Calculated properties

When LaIr5Si2 in Immm is calculated with r2SCAN meta-GGA (remark: metallic, and in good metals electrons carry most of the heat), the bulk-to-shear modulus ratio is 2.56, the longitudinal wave velocity is 4.85 km/s, the shear-wave speed cs is 2.46 km/s, the vm is 2.76 km/s, the ΘD is 324 K and the amorphous limit of the lattice thermal conductivity is 0.85 W/m·K. We ran r2SCAN+rVV10 on ordered Cs0.5Rb0.5PbSb in P3m1, #156 and found that its ab-plane effective electron mass is 0.28 m_e and its conduction-band effective mass along c is 1.8 m_e.